DFT results

Formula, Symmetry, System, Method, Result
ordered Rb2S0.5Se0.5, "P4/mmm, tetragonal", (001) in-plane biaxial strain of -0.5%, vdW-DF-cx, atomic volume 39.9 Å3/atom
LuSbO4, "Cmmm, orthorhombic", -, r²SCAN, E_form -2.60 eV atom⁻¹
ZrMo2B2 (zirconium molybdenum boride), "I4/mmm, tetragonal", in the unit cell of ZrV2B2, r²SCAN, density of states within about 0.2 eV of the Fermi energy 0.268 states/eV per atom; Drude plasma energy ħω_p averaged over directions 6.385 eV; ab-plane unscreened plasma frequency 6.595 eV; intraband plasma frequency ωp (E ∥ c) 5.943 eV; ρ × λ (directional average) 10.47 10⁻¹⁶ Ω m²; in-plane ρλ product 10.05 10⁻¹⁶ Ω m²
Hf2VS3Se3, "P3m1, trigonal", in the unit cell of Hf2SnS3Se3, vdW-DF-C09, calculated band gap Eg 0.00 eV